Calculated properties

DFT-r2SCAN gives ZrNbAl6 in P4/mmm a calculated Eg of 0.00 eV.
DFT-HSE06 predicts that Mg3Al3N5 in R3m has a calculated Eg of 3.39 eV.
DFT-HSE06 gives orthorhombic AlTlO2 in Ima2 a calculated Eg of 3.61 eV.
DFT-r2SCAN gives tetragonal Be2LiBO4 in I-42m a calculated Eg of 7.57 eV.
DFT-r2SCAN predicts that RbNbO3 in Cc has a calculated Eg of 3.77 eV.
DD-r2SCANH with spin-orbit coupling predicts that rhombohedral Al19Ga5Fe7 in R-3 has a calculated Eg of 0.40 eV.
DFT-HSE06 gives Hf7TiO16 in P-1 a calculated Eg of 4.67 eV.
DFT-r2SCAN predicts that tetragonal In2MgI4 in P4_2/mbc has a calculated Eg of 2.44 eV.